First-principles data

The reaction PH2C(CH3)3(g) → PH2* + C(CH3)3* (dissociative adsorption; PH2 goes to the Ge rest atom and C(CH3)3 to the Ge adatom) at an adatom and the nearest rest atom (bare Ge and bare Ge) on bare Ge(111)-(2×2) surface with adatoms (1.66 nm² simulation cell) was studied in r²SCAN+rVV10, where its d(P–Ge) at the TS (bond formed) equals 2.44 angstrom, its d(C–Ge) at the TS (bond formed) equals 2.88 angstrom, its TS bond length of the P–C bond that is cleaved equals 2.43 angstrom and its lower bound on the TS imaginary frequency equals 139 cm⁻¹.